CoNiO2 [P2/m], -1% biaxial strain in the (010) plane by PBE => length of lattice vector a 3.001 Å, lattice constant b 2.928 Å, unit-cell parameter c 4.212 Å, mass density 6.713 g cm⁻³, mean nearest-neighbor separation 2.097 Å, shortest bond length from Co to its first coordination sphere 2.097 Å
CaF2 [P42/mnm], +1.2% biaxial strain in the (001) plane by PW91 => elastic strain energy 1.603 meV per atom, average in-plane normal stress (+ tensile, − compressive) 1.325 GPa